cuprite (copper(I) oxide), gold substituting for copper (Au_Cu), optimal growth conditions for doping, Au at -0.17 eV and Cu at 0 eV on a chemical-potential scale where the pure elements are 0 by r2SCAN with HSE06 band edges (remark: not checked against measurements) → defect formation energy of the 0 charge state for EF at the valence band edge 0.94 eV, formation energy with the Fermi level at midgap 0.94 eV
wurtzite gallium(III) nitride (P63mc), rhodium substituting for gallium (Rh_Ga), optimal growth conditions for doping, Rh at -1.24 eV and Ga at -0.27 eV on a chemical-potential scale where the pure elements are 0 by r2SCAN with HSE06 band edges (remark: not checked against measurements) → defect formation energy of the +2 charge state for EF at the valence band edge 3.12 eV, defect formation energy of the +1 charge state for EF at the valence band edge 4.18 eV, defect formation energy of the 0 charge state for EF at the valence band edge 5.83 eV, defect formation energy of the -1 charge state for EF at the valence band edge 8.06 eV, defect formation energy of the -2 charge state for EF at the valence band edge 11.90 eV, formation energy with the Fermi level at midgap 5.79 eV
ZnInGaO4 (R3m), Sb on Zn's site, in the growth that favours it most, with chemical potentials relative to the elements of 0 eV for Sb and -0.92 eV for Zn by r2SCAN with HSE06 band edges (remark: an unsure finite-size correction; not checked against measurements) → defect formation energy of the +3 charge state for EF at the valence band edge -5.64 eV, formation energy with the Fermi level at midgap -1.10 eV
β-silicon nitride, phosphorus at an interstitial site (P_i), chemical potentials referenced to the elemental phases by DFT-HSE06 (remark: a lower state may be missing; not checked against measurements) → defect formation energy of the -3 charge state for EF at the valence band edge 17.44 eV
zinc-blende indium(III) phosphide (F-43m), fluorine substituting for phosphorus (F_P), chemical potentials referenced to the elemental phases by DFT-HSE06 (remark: not checked against measurements) → defect formation energy of the 0 charge state for EF at the valence band edge -1.28 eV
zinc-blende indium(III) antimonide, molybdenum substituting for indium (Mo_In), optimal growth conditions for doping, Mo at 0 eV and In at -0.38 eV on a chemical-potential scale where the pure elements are 0 by r2SCAN+rVV10 with HSE06 band edges (remark: an unsure finite-size correction; not checked against measurements) → defect formation energy of the +1 charge state for EF at the valence band edge 2.06 eV, formation energy with the Fermi level at midgap 2.24 eV
tetragonal perovskite BTO, gallium substituting for titanium (Ga_Ti), optimal growth conditions for doping, Ga at -3.98 eV and Ti at -8.88 eV on a chemical-potential scale where the pure elements are 0 by r2SCAN with HSE06 band edges + a polaron self-interaction correction (remark: the perfect host is probably unstable at 0 K; not checked against measurements) → defect formation energy of the 0 charge state for EF at the valence band edge 1.51 eV
magnesium aluminum oxide spinel (Fd-3m), molybdenum substituting for aluminum (Mo_Al), optimal growth conditions for doping, Mo at 0 eV and Al at -3.48 eV on a chemical-potential scale where the pure elements are 0 by r2SCAN with HSE06 band edges (remark: not checked against measurements) → defect formation energy of the +2 charge state for EF at the valence band edge -4.29 eV, defect formation energy of the +1 charge state for EF at the valence band edge -2.06 eV, defect formation energy of the 0 charge state for EF at the valence band edge 1.32 eV, defect formation energy of the -1 charge state for EF at the valence band edge 7.88 eV, defect formation energy of the -2 charge state for EF at the valence band edge 15.20 eV, formation energy with the Fermi level at midgap 1.32 eV
3C-silicon carbide, silver at an interstitial site (Ag_i), optimal growth conditions for doping, Ag at 0 eV on a chemical-potential scale where the pure element is 0 by r2SCAN with HSE06 band edges + a hydrogenic model with r2SCAN's band mass (remark: a lower state may be missing; not checked against measurements) → defect formation energy of the 0 charge state for EF at the valence band edge 10.58 eV
sinoite (disilicon dinitride oxide), cobalt substituting for silicon (Co_Si), optimal growth conditions for doping, Co at 0 eV and Si at -1.69 eV on a chemical-potential scale where the pure elements are 0 by r2SCAN with HSE06 band edges (remark: an unsure finite-size correction; not checked against measurements) → defect formation energy of the -3 charge state for EF at the valence band edge 17.41 eV, defect formation energy of the -4 charge state for EF at the valence band edge 24.10 eV
ScAl7N8 (Cm), As on N's site, an ordered alloy, on the 2a site with 4 Al neighbours at a mean 1.94 Å, in the growth that favours it most, with chemical potentials relative to the elements of 0 eV for As and -1.17 eV for N by r2SCAN with HSE06 band edges + a polaron self-interaction correction (remark: the host itself is unstable; the chemical potentials are unsure; not checked against measurements) → defect formation energy of the +1 charge state for EF at the valence band edge 1.43 eV
baddeleyite (zirconium dioxide), gallium substituting for zirconium (Ga_Zr), optimal growth conditions for doping, Ga at -3.57 eV and Zr at -9.04 eV on a chemical-potential scale where the pure elements are 0 by r2SCAN with HSE06 band edges (remark: not checked against measurements) → defect formation energy of the +1 charge state for EF at the valence band edge 1.49 eV, defect formation energy of the -1 charge state for EF at the valence band edge 3.54 eV, formation energy with the Fermi level at midgap 0.94 eV
rhombohedral YOF (R-3m), B on F's site, in the growth that favours it most, with chemical potentials relative to the elements of -0.64 eV for B and -5.94 eV for F by r2SCAN with HSE06 band edges (remark: an unsure finite-size correction; not checked against measurements) → defect formation energy of the +4 charge state for EF at the valence band edge -11.60 eV, defect formation energy of the -4 charge state for EF at the valence band edge 27.77 eV, formation energy with the Fermi level at midgap 1.68 eV
HZO (HfZrO4) (Cmmm), phosphorus at an interstitial site (P_i), optimal growth conditions for doping, P at 0 eV on a chemical-potential scale where the pure element is 0 by r2SCAN with HSE06 band edges (remark: a lower state may be missing; not checked against measurements) → defect formation energy of the +3 charge state for EF at the valence band edge -6.56 eV, defect formation energy of the +1 charge state for EF at the valence band edge 1.76 eV, defect formation energy of the 0 charge state for EF at the valence band edge 5.58 eV, defect formation energy of the -1 charge state for EF at the valence band edge 8.50 eV, defect formation energy of the -3 charge state for EF at the valence band edge 16.12 eV, defect formation energy of the -4 charge state for EF at the valence band edge 20.74 eV
CuAu-ordered GaAlAs2 (P-4m2), antimony substituting for aluminum (Sb_Al), ordered alloy, under the most favorable growth conditions for the defect, Δμ_Sb = 0 eV and Δμ_Al = -1.25 eV relative to the elemental phases by r2SCAN with HSE06 band edges (remark: not checked against measurements) → defect formation energy of the +2 charge state for EF at the valence band edge -0.14 eV, defect formation energy of the +1 charge state for EF at the valence band edge 0.69 eV, defect formation energy of the 0 charge state for EF at the valence band edge 1.98 eV, defect formation energy of the -1 charge state for EF at the valence band edge 3.93 eV, defect formation energy of the -2 charge state for EF at the valence band edge 6.11 eV, formation energy with the Fermi level at midgap 1.61 eV
γ-indium monoselenide, chlorine substituting for selenium (Cl_Se), site 3a, first shell 3 × In at 2.65 Å on average, in the dopant's best-case growth limit, with Cl at -2.02 eV and Se at -1.31 eV versus their elemental reference phases by r2SCAN+rVV10 with HSE06 band edges (remark: not checked against measurements) → defect formation energy of the +1 charge state for EF at the valence band edge 0.00 eV, defect formation energy of the -1 charge state for EF at the valence band edge 2.30 eV, formation energy with the Fermi level at midgap 0.58 eV
arsenic selenide (As2Se3) (C2/m), magnesium at an interstitial site (Mg_i), optimal growth conditions for doping, Mg at -2.74 eV on a chemical-potential scale where the pure element is 0 by r2SCAN+rVV10 with HSE06 band edges (remark: a lower state may be missing; not checked against measurements) → defect formation energy of the +2 charge state for EF at the valence band edge 0.12 eV, defect formation energy of the 0 charge state for EF at the valence band edge 2.18 eV, formation energy with the Fermi level at midgap 1.18 eV
wurtzite AlN (P63mc), interstitial Ru, in the growth that favours it most, with chemical potentials relative to the elements of 0 eV for Ru by r2SCAN with HSE06 band edges (remark: a lower state may be missing; not converged with the cell's size; not checked against measurements) → defect formation energy of the -2 charge state for EF at the valence band edge 18.75 eV
zinc-blende BP (F-43m), Si on B's site, in the growth that favours it most, with chemical potentials relative to the elements of -0.25 eV for Si and -0.85 eV for B by r2SCAN with HSE06 band edges + a hydrogenic model with r2SCAN's band mass (remark: not checked against measurements) → defect formation energy of the 0 charge state for EF at the valence band edge 2.34 eV
wurtzite cadmium selenide, oxygen substituting for selenium (O_Se), optimal growth conditions for doping, O at -2.63 eV and Se at -1.45 eV on a chemical-potential scale where the pure elements are 0 by r2SCAN+rVV10 with HSE06 band edges (remark: not checked against measurements) → defect formation energy of the 0 charge state for EF at the valence band edge 0.79 eV, formation energy with the Fermi level at midgap 0.79 eV
α-Al2O3 (R-3c), interstitial P, in the growth that favours it most, with chemical potentials relative to the elements of 0 eV for P by r2SCAN with HSE06 band edges (remark: a lower state may be missing; not converged with the cell's size; not checked against measurements) → defect formation energy of the +2 charge state for EF at the valence band edge 0.95 eV, defect formation energy of the +1 charge state for EF at the valence band edge 4.86 eV, defect formation energy of the -1 charge state for EF at the valence band edge 16.10 eV, defect formation energy of the -2 charge state for EF at the valence band edge 23.73 eV, defect formation energy of the -3 charge state for EF at the valence band edge 30.23 eV
YAl3N4 (Cm), indium substituting for aluminum (In_Al), ordered alloy, 2a site coordinated by 4 N at an average distance of 1.96 Å, under the growth conditions most favorable for this defect, Δμ_In = 0 eV and Δμ_Al = -2.23 eV relative to the elemental phases by r2SCAN with HSE06 band edges (remark: a lower state may be missing; the host itself is unstable; the chemical potentials are unsure; not checked against measurements) → defect formation energy of the 0 charge state for EF at the valence band edge 0.22 eV, defect formation energy of the -1 charge state for EF at the valence band edge 4.07 eV, defect formation energy of the -2 charge state for EF at the valence band edge 7.43 eV, defect formation energy of the -3 charge state for EF at the valence band edge 11.74 eV, formation energy with the Fermi level at midgap 0.22 eV
diamond-cubic germanium, chlorine at an interstitial site (Cl_i), optimal growth conditions for doping, Cl at -1.37 eV on a chemical-potential scale where the pure element is 0 by r2SCAN with HSE06 band edges (remark: an unsure finite-size correction; a lower state may be missing; not converged with the cell's size; not checked against measurements) → defect formation energy of the -1 charge state for EF at the valence band edge 4.77 eV
fluorite calcium fluoride, sodium substituting for calcium (Na_Ca), optimal growth conditions for doping, Na at -4.82 eV and Ca at -10.54 eV on a chemical-potential scale where the pure elements are 0 by r2SCAN with HSE06 band edges (remark: not checked against measurements) → defect formation energy of the -1 charge state for EF at the valence band edge 3.22 eV, formation energy with the Fermi level at midgap -1.50 eV
In4AsP3 (P-43m), boron at an interstitial site (B_i), ordered alloy, under the most favorable growth conditions for the defect, Δμ_B = -0.28 eV relative to the elemental phase by r2SCAN+rVV10 with HSE06 band edges (remark: a lower state may be missing; not checked against measurements) → defect formation energy of the +3 charge state for EF at the valence band edge 2.50 eV, defect formation energy of the +2 charge state for EF at the valence band edge 2.79 eV, defect formation energy of the +1 charge state for EF at the valence band edge 2.88 eV, defect formation energy of the 0 charge state for EF at the valence band edge 3.97 eV, defect formation energy of the -1 charge state for EF at the valence band edge 5.26 eV, formation energy with the Fermi level at midgap 3.46 eV
anatase titania (I41/amd), lithium at an interstitial site (Li_i), optimal growth conditions for doping, Li at -1.76 eV on a chemical-potential scale where the pure element is 0 by r2SCAN with HSE06 band edges (remark: a lower state may be missing; not checked against measurements) → defect formation energy of the +1 charge state for EF at the valence band edge -3.49 eV, formation energy with the Fermi level at midgap -1.67 eV
InAl7N8 (Cm), molybdenum at an interstitial site (Mo_i), ordered structure, atoms exchanged with the bulk elements by DFT-HSE06 (remark: a lower state may be missing; a hybrid suits this metal reservoir poorly; not checked against measurements) → defect formation energy of the 0 charge state for EF at the valence band edge 8.76 eV
cubic diamond (carbon), substitutional rhodium impurity (Rh_C), optimal growth conditions for doping, Rh at 0 eV and C at 0.12 eV on a chemical-potential scale where the pure elements are 0 by r2SCAN with HSE06 band edges (remark: not converged with the cell's size; not checked against measurements) → defect formation energy of the +1 charge state for EF at the valence band edge 7.13 eV, defect formation energy of the 0 charge state for EF at the valence band edge 10.20 eV, defect formation energy of the -1 charge state for EF at the valence band edge 14.54 eV, defect formation energy of the -2 charge state for EF at the valence band edge 20.48 eV, formation energy with the Fermi level at midgap 9.78 eV
alpha-antimony(III) telluride, molybdenum substituting for antimony (Mo_Sb), optimal growth conditions for doping, Mo at -0.48 eV and Sb at 0 eV on a chemical-potential scale where the pure elements are 0 by r2SCAN+rVV10 with HSE06 band edges (remark: an unsure finite-size correction; a lower state may be missing; the defect may not keep this charge in a larger cell; not checked against measurements) → defect formation energy of the -3 charge state for EF at the valence band edge 3.06 eV
2H-MoSe2 (P63/mmc), interstitial N, in the growth that favours it most, with chemical potentials relative to the elements of -1.03 eV for N by r2SCAN+rVV10 with HSE06 band edges (remark: a lower state may be missing; not checked against measurements) → defect formation energy of the 0 charge state for EF at the valence band edge 3.56 eV, defect formation energy of the -1 charge state for EF at the valence band edge 4.21 eV, formation energy with the Fermi level at midgap 3.51 eV
tantalum(V) nitride (Ta3N5) (Cmcm), gallium substituting for tantalum (Ga_Ta), occupying 8f with 6 N neighbours averaging 2.09 Å, Ga at -0.28 eV and Ta at -1.68 eV relative to the elemental phases by r2SCAN with HSE06 band edges (remark: not checked against measurements) → defect formation energy of the +1 charge state for EF at the valence band edge 2.98 eV, defect formation energy of the -2 charge state for EF at the valence band edge 5.90 eV
hexagonal boron nitride, platinum at an interstitial site (Pt_i), optimal growth conditions for doping, Pt at 0 eV on a chemical-potential scale where the pure element is 0 by r2SCAN+rVV10 with HSE06 band edges (remark: a lower state may be missing; the defect may not keep this charge in a larger cell; an unsure finite-size correction; not checked against measurements) → defect formation energy of the +3 charge state for EF at the valence band edge 3.29 eV